| formula | symmetry | theory | S-wave velocity of the polycrystalline material [km s⁻¹] | Debye temperature ΘD from the average sound velocity [K] |
|---|---|---|---|---|
| Zr3NbAl2C2 | P-6m2 | MACE-MPA-0 (machine-learned potential) | 3.812 | 493.8 |
| AgPdRhZr | No. 47 | PBEsol | 2.841 | 375.9 |